Simulation summary

clean surface of InGaZnO<sub>4</sub> in the amorphous phase, surface Ga atom (bonded to 4 O, and to N of the adsorbate; 2.0 Å below the adsorbate-free surface's top heavy atom) beside intact adsorbed Hf(NMe2)4, surface coverage 0.86 nm⁻² | r2SCAN+rVV10 (remark: one small patch, and a learned potential made the glass; partly dissociated, with a bond stretched by over 18%) | distance from Ga to its nearest bonded O neighbour 1.84 angstrom | distance from Ga to its farthest bonded O neighbor 2.02 angstrom | length of the Ga-N bond to the adsorbed species 2.05 angstrom
pristine β-Ga<sub>2</sub>O<sub>3</sub>(010), surface Ga atom (bonded to 3 O, and to N of the adsorbate; 0.1 Å above the adsorbate-free surface's top heavy atom) beside the adsorbed product of the step SiMe3(NMe2) → SiMe3* + NMe2*, surface coverage 0.73 nm⁻² | r2SCAN+rVV10 (remark: the surface is metastable, as it has a lower form; the product may have lower forms) | distance from Ga to its nearest bonded O neighbour 1.82 angstrom | distance from Ga to its farthest bonded O neighbor 1.93 angstrom | length of the Ga-N bond to the adsorbed species 2.01 angstrom